Computed values

CrMnS2 [P4/mmm, No. 123] by DFT-LDA -> total magnetic moment per atom 1.68 μ_B/atom